According to GW (G0W0 from r2SCAN), orthorhombic MoN4Zn3 (space group No. 31) (start: r²SCAN) has a calculated bandgap of 3.3 eV.
According to r2SCAN, for the best-conducting or the mean polarisation, hexagonal AsPd2 (remark: above a zero of ε1 at 1.22 eV that is too damped to count) has a lowest plasmon energy for the most conductive or the average polarisation of 16.61 eV.
According to strained cells' levels (r2SCAN, without spin-orbit coupling), Li6BeO4 (space group Pban) (temperature: 300, bands: hse06, carriers: holes, doping: 19) has a hole deformation potential Ξ_h of 2.3 eV.
According to PBEsol, NaLiMg2H6 (space group R3) has a volume of 10 Å³/atom.